* iridium sulfide IrS4 (space group P21/c, no. 14): r²SCAN+rVV10 elastic constant C46 -23.9 GPa
* copper titanium selenide Cu4TiSe4 (space group I-42m, no. 121): DFT-r2SCAN elastic constant C11 106 GPa, elastic constant C12 47.3 GPa, elastic constant C13 53.2 GPa, elastic constant C33 102 GPa, elastic constant C44 34.8 GPa, elastic constant C66 42.0 GPa